Computed values

With r2SCAN meta-GGA, we obtain for a hydroxyl's H at interstitial H (charge -1; with two electrons trapped on metals) in amorphous Ga-Zn-O with Ga:Zn = 2:1 (remark: such values missed their lab check, which had only other elements; a learned potential made the glass; some sites may ionize in a larger cell; some sites aren't minima in HSE06; most sites include a lasting rearrangement of the glass) an absolute ²H quadrupole coupling constant C_Q, averaged over the 10 sites where the attached O is coordinated by 1 Ga and 2 Zn of 0.228 MHz.
With r2SCAN meta-GGA, we obtain for a hydroxyl's H at interstitial H (charge -1; with two electrons trapped on metals) in reduced-density amorphous InGaZnO4 (ρ = 4.75 g cm⁻³) (remark: such values missed their lab check, which had only other elements; a learned potential made the glass; some sites may ionize in a larger cell; some sites aren't minima in HSE06; some sites include a lasting rearrangement of the glass; most sites are probably less stable than at charge +1) an absolute ²H quadrupole coupling constant C_Q, averaged over the 7 sites where the attached O is coordinated by 1 In and 1 Zn of 0.260 MHz and an absolute ²H quadrupole coupling constant C_Q, averaged over the 4 sites where the attached O is coordinated by 1 In and 2 Zn of 0.293 MHz.
With HSE06 on r2SCAN geometries, we obtain for an H on metal at an O vacancy holding one H (charge -1; with two electrons trapped on metals) in amorphous In-Ga-O with In:Ga = 3:1 (remark: such values missed their lab check, which had only other elements; a learned potential made the glass; most sites may ionize in a larger cell; some sites aren't minima in HSE06; some sites include a lasting rearrangement of the glass; most sites are probably less stable than at charge +1) a mean magnitude of the ²H quadrupolar coupling constant C_Q over 18 sites of 0.061 MHz, a min abs(C_Q) for ²H over 18 sites of 0.026 MHz, a max. absolute ²H QCC (C_Q, 18 sites) of 0.096 MHz, a ²H NQCC (C_Q) magnitude scatter (1σ, N = 18 sites) of 0.020 MHz, an average absolute quadrupolar coupling constant C_Q of H-2, 5 sites bonded to 2 In of 0.062 MHz and an average absolute quadrupolar coupling constant C_Q of H-2, 3 sites bonded to 3 In of 0.029 MHz.
Calculations on an H on metal at an O vacancy holding one H (charge -1; with two electrons trapped on metals) in amorphous 2:1:1 indium-gallium-zinc oxide with HSE06 on r2SCAN geometries (remark: such values missed their lab check, which had only other elements; a learned potential made the glass; most sites may ionize in a larger cell; some sites aren't minima in HSE06; some sites include a lasting rearrangement of the glass; most sites are probably less stable than at charge +1) yield a size of the quadrupole coupling C_Q of ²H, mean over the 5 sites where it's bonded to 1 In and 1 Ga of 0.069 MHz, a size of the quadrupole coupling C_Q of ²H, mean over the 7 sites where it's bonded to 1 In and 1 Zn of 0.061 MHz and a size of the quadrupole coupling C_Q of ²H, mean over the 3 sites where it's bonded to 1 In and 2 Zn of 0.042 MHz.